Computed values

Th2CoSi3 (P6/mmm) / r2SCAN (remark: the magnetic order is undecided) / maximum on-site magnetic moment: 0.29 Bohr magnetons / μ_0M_s: 0.00 T / magnitude of the spin polarization at the Fermi level: 0.00 % / energy by which FM order is favored over the best competing order: -1 meV per magnetic atom
SrGe4O9 (P321, trigonal), ion: Cu, by: interstitial, directions: 1 / a search for hops corrected in HSE06 (with a learned potential, which alone relaxed some or all structures) (remark: here with no correction for the supercell's size) / HSE06-calculated migration energy E_m of Cu_i along the easiest route: 1.13 eV